Simulation summary

## monoclinic HfO2 (space group P21/c), Sc on Hf's site next to a vacancy of O, charge -1, on the O site with 4 Hf at 2.14 to 2.25 Å
DFT-r2SCAN results
remark: the vacancy's electrons may be shared out unevenly
QTAIM charge of a single O atom 2.1 Å away from the defect centre: -1.37 e
QTAIM charge of a single O atom 2.2 Å away from the defect centre: -1.37 e
average net Bader charge of 2 oxygen atoms at a distance of 2.3 Å from the defect centre: -1.30 e
QTAIM charge of a single Hf atom 2.6 Å away from the defect centre: 2.05 e
QTAIM charge of a single Hf atom 2.7 Å away from the defect centre: 2.39 e
QTAIM charge of a single O atom 2.9 Å away from the defect centre: -1.31 e

## SiO2(101) (α-cristobalite, single SiOH: 4.9 nm⁻²), O atom (in C5H14OSbSiTe; bonded to C and Sb; accepting an H bond from O) of the adsorbed product of the step O-Sb(OEt)2* + Te(SiMe3)2 → O-Sb(OEt)(Te(SiMe3))* + SiMe3(OEt) (earlier: Sb(OEt)3 binds at O-H and loses OEt as EtOH), at a coverage of 0.61/nm²
r2SCAN ΔSCF on r2SCAN+rVV10 geometries results
remark: not checked against measurements; the product may have lower forms; less sure, as electrons probably drifted into a level that the hole pulls down
core-level O 1s binding-energy shift (relative to O bonded to C and Sb in gaseous Sb(OEt)3): 0.19 eV
final-state (screening) part of the O 1s shift (relative to O bonded to C and Sb in gaseous Sb(OEt)3): -0.85 eV